{"formula": "aqueous oxidation of the Si-H bond of Si(SiH3)(OH)2-H (a cluster model of silicon) by H2O2 with HF", "case": "3 extra waters included explicitly, relative to the preassociated etchant at 1 M, multistep oxidation path", "xc": "LC-ωPBE-D3(BJ)/SMD//B3LYP-D4", "remark": "this method missed its lab check; the change with temperature is unreliable", "common logarithm of the transition-state theory (TST) rate per bond per second with 1 molar pre-associated etchant at 80 °C": -8.2}
{"formula": "aqueous cleavage of the Si-Si bond of Si(OSiH3)(SiH3)(OH)-SiH3 (a cluster model of silicon with oxygen) by F⁻", "case": "3 extra explicit H2O, [etchant] = 1 M, associative pathway", "xc": "r2SCAN-D4/SMD//B3LYP-D4", "remark": "this method missed its lab check; the change with temperature is unreliable", "per-bond log10 TST rate (rate in s⁻¹) for 1 M etchant at T = 80 °C": 4.7}
{"formula": "aqueous-phase scission of the molybdenum–oxygen bond in MoO2(OH)-OMoO2OH (a molecular model for MoO3) by HBr", "case": "pathway with the new ligand coordinating to the metal first, 3 additional explicit waters, preformed etchant complex at 1 mol/L", "xc": "r2SCAN-D4/SMD//B3LYP-D4", "remark": "this method missed its lab check; the change with temperature is unreliable; the vibrations don't confirm a saddle; the metal has fewer neighbors than in many solids, so may react far more easily than its film; the metal may hold too few waters; ωB97M-V's barriers on metals are below measured ones; forms with a further bridge, which can be much lower, were left out", "common logarithm of the transition-state theory (TST) rate per bond per second with 1 molar pre-associated etchant at 80 °C": 5.0}
{"formula": "aqueous H2O2 with HF oxidizing the Ge-Ge bond of the germanium model cluster GeH2(GeH3)-GeH3", "case": "3 more explicit waters, c(etchant) = 1 mol/L, etchant preassembled, oxidation in one step", "xc": "r2SCAN-D4/SMD//B3LYP-D4", "remark": "this method missed its lab check; the change with temperature is unreliable; B3LYP-D4 and ωB97M-V disagree, so the saddle may be misplaced; ωB97M-V's barriers for Ge and SiGe are far above those from measured etch rates", "common logarithm of the transition-state theory (TST) rate per bond per second with 1 molar pre-associated etchant at 80 °C": -3.4}